DFT results

At the DFT (r2SCAN) level, WCu2Zn (#123) shows a K_0 of 184 GPa.